monoclinic Cu<sub>2</sub>NiSnO<sub>4</sub> (P2/m, #10) was studied in vdW-DF-cx, where its net magnetic moment μ equals 0.25 μB/atom.
Within mTASK, monoclinic Rb<sub>2</sub>LaBiTe<sub>4</sub> (P2/m, #10) (remark: doubtful) is found to have a harmonic average of the effective mass of holes over crystal directions of 0.746 m₀.
Within Stillinger-Weber (force field), CdZn3SeS2Te (Cm) is found to have a V/N of 23.9 A^3/atom.
Within HSE06, tetragonal WRh (P4/nmm, #129) is found to have a calculated band-gap energy of 0.00 eV. Measurements on WRh (phase not stated) find a band gap of 0 eV (a metal, no gap).
Within r²SCAN+rVV10, orthorhombic Zr<sub>6</sub>Cr<sub>3</sub>CuIr<sub>2</sub> (Cmmm, #65) is found to have an enthalpy of formation of -0.28 eV/atom.
Within HSE06, Rb2NaP (P63/mmc) (+0.75% biaxial strain in the (0001) plane) is found to have a V/N of 34.4 A^3/atom.
Within LDA, hexagonal AuGaO<sub>2</sub> (P6<sub>3</sub>/mmc, #194) is found to have a D(E) averaged from about 0.2 eV below to about 0.2 eV above E<sub>F</sub> of 0.064 states/eV per atom.
K3Ta2NbO9 (P-3m1) was studied in PBEsol (remark: doubtful), where its harmonic average of the effective mass of holes over crystal directions equals 1.454 m₀.